Computed values

IrCo6Ag5 in No. 65
functional: r2SCAN
net spin moment: 1.1 μB per atom